* Ca2GaSnN in P21/m: r2SCAN+rVV10 enthalpy of formation -0.81 eV/atom
* rhombohedral Zr5P2Te4 in R-3m, #166: r2SCAN+rVV10 shear modulus μ 37 GPa, Young's modulus of elasticity 92 GPa
* tetragonal Sc4GeS3 in I4/mmm, #139: r2SCAN+rVV10 atomic volume 18.4 Å^3/atom
* tetragonal ScVGe (scandium vanadium germanide) in I4/mmm, #139: GGA-PBEsol atomic volume 16.5 Å^3/atom
* cubic ordered ZnTe0.875Se0.125 in F-43m, #216: a search for surface states (r2SCAN+rVV10) theoretical intrusion of empty surface bands into the bulk gap 0.00 eV, theoretical intrusion of filled surface bands into the bulk gap 0.00 eV, theoretical total extent of surface states into the band gap 0.00 eV
* Tb4P3 in R-3m: r2SCAN+D4 atomic volume 25.2 Å^3/atom
* FeSi-type PdAl: DFT-LDA shear modulus μ 77 GPa, Young's modulus of elasticity 203 GPa
* Sr4Ni in Cmce: r2SCAN+rVV10 E_exfol 49.25 meV/Å^2
* NaInW2O8 in P2/c: r2SCAN+rVV10 B_0 100 GPa
* CuAu-ordered In0.5Ga0.5Sb: HSE06 hybrid DFT theoretical smallest valence-to-conduction band separation at the same k-point 0.40 eV [measured: In0.5Ga0.5Sb (alloy, F-43m): band gap = 0.43 eV]
* Bi3S4 in R-3m, (0001) surface: RPBE RPBE-calculated adsorption energy E_ads for CO -0.01 eV
* monoclinic Th4Ni2InGe4 (thorium nickel indium germanide) in C2/m, #12: r2SCAN meta-GGA ρ_calc 10.02 g/cm^3, decomposition energy ΔE_d (compound minus competing phases) 83 meV atom⁻¹, cohesive energy (E_coh) 5.35 eV/atom, density of states at the Fermi energy 0.61 per eV per atom